Formula  Space group  System  experiment  Method  Remark  γ_surf [J/m2]
Ga2MgGeSb4(121)  No. 82  -  -  r2SCAN meta-GGA  -  0.52
NaCl-type scandium(II) oxide(111)  -  -  -  r2SCAN meta-GGA  -  1.14
HgCd2  P63/mmc  (0001) surface  -  r²SCAN+rVV10  -  0.47
PtW(111)  No. 51  -  -  r2SCAN meta-GGA  -  2.84
Nb13ZrN(001)  No. 129  -  -  r2SCAN meta-GGA  -  1.79
wurtzite zinc telluride(21-30)  -  -  ZnTe (F-43m): surface energy 0.56 J/m² ((110) face, fracture energy, fracture experiments)  r2SCAN meta-GGA  -  0.28
SrPd2Ge  R-3m  (10-17) surface  -  r2SCAN meta-GGA  -  0.93
AlCu2BSe4(103)  No. 82  -  -  r2SCAN meta-GGA  -  0.52
ScAlTeO6  P-31c  (10-13) surface  -  r2SCAN meta-GGA  may be polar  1.61
TaSrN2(10-14)  No. 166  -  -  r2SCAN meta-GGA  -  0.75
In5CsTe8(001)  No. 3  -  -  r²SCAN+rVV10  may be polar  0.33
Sn2CaSrO6(001)  No. 26  -  -  r2SCAN meta-GGA  -  1.44
Fe2CoRh  Pmma  (111) surface  -  r2SCAN meta-GGA  -  2.47
W3Nb(11-23)  No. 166  -  -  r2SCAN meta-GGA  -  3.64
Si3C2S2(001)  No. 137  -  -  r²SCAN+D4  -  0.14
Be2GeSiN4(110)  No. 82  -  -  r²SCAN+rVV10  -  2.76